orthorhombic ZrSiO4 (#51)
functional: SCAN
effective mass of electrons: 0.93 m_e

ZrSSe, 2D form
functional: MS2
remark: doubtful
effective mass of electrons: 0.47 m_e

rhombohedral LaLuAl2O6 (#155)
functional: GGA-PBEsol
effective mass of electrons: 1.63 m_e

tetragonal B2S2Te (#109), at p = 4.5 GPa
functional: GGA-PBEsol
remark: doubtful
effective mass of electrons: 0.89 m_e